Calculated properties

paired Y_Zr and V_O at the 180° DW on (100) in o-ZrO2 (Pca2_1), with the tetragonal pattern reversed and the polar layers in register, charge +1, defect at (0, 0, 0) and (-0.25, -0.25, 0.25) of the non-polar parent's cell, 3-fold O site, one defect per 51 Å² of wall; r²SCAN on r²SCAN+rVV10 geometries (remark: not checked against measurements; uncorrected for its images' field, which can attract the wall); magnitude of ΔE between the domains on either side of the wall 0.005 eV